Computed values

DFT-r2SCAN gives HfZr2VN4 in Pmmm (on the lattice of HfZr2NbN4) a density of states N(E) averaged over approximately EF ± 0.2 eV of 0.226 states/eV per atom, a spin polarisation in the vicinity of the Fermi level of -18.86 % and a largest local spin magnetic moment μ_spin of 2.131 μ_B.
DFT (LDA) predicts that Sr2BeSb2 in Cmc21 has a density of states N(E) averaged over approximately EF ± 0.2 eV of 0.092 states/eV per atom.